Crystal, Space group, Theory, Result
Ti3Ru3SiP2, P-62m, r2SCAN+rVV10, volume 14 Å3/atom
calcium lanthanum nitride (Ca2LaN2), R-3m, DFT (r2SCAN), electron-phonon resistivity at 300 K along the direction of highest conductivity 10.83 μΩ·cm
hafnium titanium oxide (HfTiO4), I4_1/amd, DFT (r2SCAN), volume 12 Å3/atom
spinel Cu2GeO4, -, Boltzmann equation in r2SCAN+U, "off-diagonal share of the phonon thermal conductivity at 300 K in an r2SCAN+U BTE calculation 2.75 %; mean relative phonon linewidth at 300 K (BTE, r2SCAN+U) 1.11 %"